monoclinic HfO2, B at an interstitial site (B_{i}), charge +3, atom: Hf with 7 O at 2.02 to 2.28 Å and 1 B at 2.36 Å, 2.4 Å from the defect
functional: PBEsol ΔSCF on r2SCAN geometries
remark: such values missed their lab check, which had only other elements; the frozen core may make Hf's shifts 10 to 20% too large
Hf 4f core-level binding energy shift from the defect-free crystal: 0.92 eV

o-HfO2(100) on a-SiO2, Hf atom (bonded to 8 O at 2.07 to 2.44 Å; 1.1 Å into the orthorhombic HfO2 from the interface) in a stack
functional: HSE06 ΔSCF
remark: atoms' shifts narrowly missed their lab check; one small model of the interface; the frozen core made Hf's shifts 21% too large in test molecules
Hf 4f core-electron binding-energy shift ΔE_b against the site-averaged value inside orthorhombic HfO2: 0.43 eV